Simulation summary

Crystal; Space group; Case; Functional; Remark; Result
RbNa₂SbO₄; I4̄2m, No. 121; (100) slab, 5.9 Å thick layer; PBEsol; -; valence band maximum below the vacuum level 6.00 eV
K2CdGeSe4; I-42m; -; HSE06; -; hole eff. mass (directional harmonic avg.) 0.910 m_e
Au₄In₁₀Bi; P1̄, No. 2; neutral Bi_Au defect (site 2 of 2), 30-atom cell, μ_i = μ_i(pure element); r2SCAN+SOC; doubtful: it includes the strain energy of another functional's geometry; formation energy E_f 1.75 eV
Ba2SrFe2PbO9; P-3m1; -; PBEsol; doubtful: the cell and its end members may not have kept one structure; ΔH_mix relative to Ba₃Fe₂PbO₉ (P3̄m1) and Sr₃Fe₂PbO₉ (P3̄m1) -2.144 meV/atom
lanthanum cuprate; Cmce, No. 64; Cr_Cu defect, 1/4 substitution; r²SCAN; -; ΔE_sub -3.23 eV
Zr3VN4; R-3m; Ti substituting for V, 1 in 4; PBEsol; doubtful; "net μ_spin per cell 0.753 Bohr magnetons; maximum local spin moment 0.232 Bohr magnetons"
ordered Ta₁.₅Nb₂.₅C₃Si; P3m1, No. 156; -; r²SCAN; -; "cell parameter a 3.191 Å; length of lattice vector c 22.69 Å"
ordered In₀.₄Ga₀.₆As₀.₈Sb₀.₂; Imm2, No. 44; -; HSE06; -; computed energy gap 0.65 eV